compound & space group & case & method & remark & result \\
\hline
LuB$_{2}$C$_{2}$ & P4/mbm & - & PBEsol+D3(BJ) & doubtful: it includes the strain energy of another functional's geometry & formation energy -0.45 eV/atom \\
Y$_{3}$PdZn$_{3}$Si$_{2}$(10$\bar{1}$0) surface & P$\bar{6}$2m & thickness t = 5.9 Å & HSE06 & - & calculated band gap 0.00 eV \\
Ta$_{4}$PdIr$_{11}$ & Amm2 & closely spaced dopants & mBEEF & - & density of states within about 0.4 eV of the Fermi level 0.389 states/eV per atom \\
Ti3C2O & C2/m & - & r²SCAN & - & density of states within about 0.4 eV of the Fermi level 0.329 states/eV per atom \\
Zr$_{4}$AlAs(101) surface & P4/mcc & thickness t = 4.2 Å & HSE06 & doubtful: it includes the strain energy of another functional's geometry & surface energy 1.79 J/m2 \\
La$_{3}$Pd$_{6}$Zn$_{2}$Al & P$\bar{3}$m1 & - & HSE06 & - & density of states within about 0.4 eV of the Fermi level 0.405 states/eV per atom \\
Ir$_{4}$CoAl$_{5}$ & P4/mmm & - & HSE12s & - & net magnetic moment 0.10 μB/atom \\
zinc metasilicate & Ibam & - & PBEsol+U & - & calculated widest gap near the Fermi level 3.773 eV; calculated gap between filled and empty levels 3.773 eV \\